## Cs₂CrCl₆ in Fm-3m
r2SCAN+U results
E_f: -1.67 eV atom⁻¹

## KAlS₂ in I-42d
r2SCANh results
E_f: -1.50 eV atom⁻¹